DFT results

dinickel silicide (Ni$_{2}$Si) (Pnma, no. 62), $\mathrm{H_{i}}$ migration, highest-lying saddle-point configuration for hydrogen migration in the [010] direction, with 2 Ni and 1 Si beside the migrating atom
functional: DFT-r2SCAN
closest H-Ni contact: 1.56 angstrom
closest H-Si contact: 1.80 angstrom
distance between the H atom and the closest Ni site of the perfect lattice: 1.35 angstrom
H hop length: 1.49 angstrom